Computed values

Compound	Case	Theory	Remark	Result
the reaction AlH(CH3)2* → Al(CH3)2* + H* on Al/Ni-terminated NiAl(110) precovered with 3.0 (EtCp) per nm²	1.64 nm² cell	harmonic transition-state theory on r2SCAN+rVV10//rev-vdW-DF2	the same calculation in rev-vdW-DF2 missed its lab check on clean surfaces' barriers; the layer rearranges into a higher form than its reference, and a lower one may exist; any barrier to entering the layer is left out	log₁₀ of the reaction probability per gas-surface collision at 300 °C, without blocking by the layer 0.0
cubic indium(III) oxide	fluorine-hydrogen pair ($\mathrm{F_{i}}$–$\mathrm{H_{i}}$), net spin 1 μB at charge +1 and 0 μB at charge 0	HSE06	the host itself traps this carrier about as well	donor level (1+/0) above E$_v$ 0.30 eV; donor level (1+/0) below E$_c$ 2.31 eV